First-principles data

Within HISS, a (10-10) slab of Cu7Zn2 (about 12 Å thick, with Ni for the outermost Cu) is found to have a work function φ of 4.6 eV.
Within r2SCAN, Co5Al(10-10) surface (P-62m) (14.9 Å film) is found to have a work function φ of 4.6 eV.
ScFe4P2(001) surface (P42/mnm) (7.0 Å film) was studied in PBEsol, where its work function φ equals 4.4 eV.
The (100) surface of Zr6MoRh (I4/mmm) (9.3 Å film) was studied in PBEsol, where its work function φ equals 4.0 eV.
SrPtAs(110) surface (I41md) (13.6 Å film) was studied in PBEsol, where its work function φ equals 3.6 eV.
RhPtPd4(001) surface (C2/m) (8.4 Å film) was studied in r2SCAN, where its work function φ equals 5.2 eV.
Within LDA, the (100) surface of NiAuSn3 (P21/c) (13.1 Å film) is found to have a work function φ of 4.6 eV.
Within PBEsol, BaMgAu2Zn(100) surface (I-4m2) (8.7 Å film) is found to have a work function φ of 3.4 eV.
MgLaIr2Ge2(10-10) surface (P-3m1) (7.5 Å film) was studied in HSE06, where its work function φ equals 4.7 eV.
Within r2SCAN, a (0001) film of Sc4Co2Au (about 14 Å thick (on the ordered crystal's own axes)) is found to have a work function φ of 2.7 eV.
Within PBEsol, AgAl3(100) surface (Pmmn) (8.7 Å film) is found to have a work function φ of 4.0 eV.
Within PBEsol, the (010) surface of Ti3Ru (Cmcm) (4.4 Å film) is found to have a work function φ of 4.3 eV.